Computed values

## HfNi7 [P-6m2], +2.4% shear strain between [1-100] and [0001]
DFT-r2SCAN results
magnetic moment: 0.3 μB/atom